Q: What does LDA give for Bi2 Pb2 S5 [P3m1] (ordering with P3m1 symmetry, 36% of pairs unlike) (remark: doubtful: it includes the strain energy of another functional's geometry)?
A: The energy relative to the P-3m1 order with 29% unlike pairs is 17.60 meV/atom.

Task: estimate the LDA result for Ge2 Sb2 Se5 [P-3m1] (ordering with P-3m1 symmetry, 14% of pairs unlike) (remark: doubtful: it includes the strain energy of another functional's geometry).
Answer: energy relative to the P-3m1 order with 29% unlike pairs 34.94 meV/atom